First-principles data

formula  space group  case  method  remark  result
(001)-oriented β-antimony tetroxide surface  -  11.7 Å thick film  PET-OMAD-S (machine-learned potential)  -  surface energy 1.26 J/m²
(010)-oriented ordered In0.6Al0.4As0.8Sb0.2 surface  Cm, no. 8  4.3 Å thick film  GGA-PBE  doubtful: it includes the strain energy of another functional's geometry  surface energy 0.40 J/m²
ordered Hf1.5Ti1.5N2  R32, no. 155  neutral Ti interstitial (Ti_i), 40-atom supercell, referenced to the pure elements  LAK  doubtful: it includes the strain energy of another functional's geometry  defect formation energy 6.75 eV
(110)-oriented PbAg surface  Pm-3m, no. 221  15.5 Å thick film  r²SCAN  -  density of states within about 0.2 eV of the Fermi level 0.450 states/eV per atom